Calculated properties

Within PBEsol, a neutral S-on-Te antisite (S_Te) (next to 3 Sb) in a sheet of SnSb₂S₂Te₂ (in-plane strain εxx = εyy = -0.5%, 28 atoms per cell) (remark: doubtful) is found to have an electron affinity (EA) of 4.35 eV.

A 2D sheet of GeBiSbSe₄ in R3m, #160 (1 monolayer) was studied in rev-vdW-DF2 (remark: doubtful), where its electron affinity (EA) equals 5.83 eV.

Within WC, a (101̄0)-oriented surface of GaAl₅N₆ in P31m, #157 (4.7 Å thick film) is found to have an electron affinity (EA) of 3.45 eV.

Within r2SCAN, a (0001)-oriented surface of corundum-type gallium(III) oxide (4.5 Å thick film) is found to have an electron affinity (EA) of 3.44 eV. Measurements on Ga2O3 (C2/m) find an electron affinity of 4 eV (approximate).